Computed values

Task: estimate the r2SCAN+rVV10 result for CH3F adsorbed on bare C54-TiSi2(001) (coverage 0.64 per nm², intact) (remark: not checked against measurements; the thin slab distorts; the surface is metastable, as it has a lower form).
Answer: energy of adsorption, negative when adsorption is favorable -0.72 eV